Simulation summary

At the DFT (r2SCAN) level, an O atom (neighbours Ga at 1.85 Å (which has 4 O), Ga at 1.85 Å (4 O), Zn at 1.99 Å (5 O)) in Ga-Zn-O in the amorphous phase (Ga:Zn at. ratio 5:1) (melt-quench model no. 6, without defects) (remark: not checked against measurements; a learned potential made the glass) shows an initial-state contribution to the O 1s binding energy shift from the average over O atoms in the defect-free film of -0.06 eV.